Simulation summary

According to r²SCAN ΔSCF on r²SCAN+rVV10 geometries, a surface Ni atom (bonded to 9 Ni, and to Ti of the adsorbate; level with the adsorbate-free surface's top heavy atom; one of 2 alike) beside the adsorbed product of the step Ti(NMe2)4 → Ti(NMe2)3* + NMe2* on bare Ni(111) surface (coverage 1.20 per nm²) (remark: its lab check passed, but had no case like this; the product may have lower forms; about the mean of a spin-split line) has a ΔBE(Ni 2p3/2) vs. the substrate peak of -0.25 eV, a Ni 2p3/2 XPS shift due to initial-state effects, measured from the substrate's own peak of -0.40 eV and a final-state component of the Ni 2p3/2 CLS (referenced to the substrate line) of 0.15 eV.